Simulation summary

crystal & space group & method & ΔE$_f$ [eV atom⁻¹] \\
\hline
SnSi$_6$C$_7$ & R3 & PET-OMat-S (machine-learned potential) & -0.1 \\